1. C10H10N6 in P-1: HSE06 hybrid DFT computed band gap 5.5 eV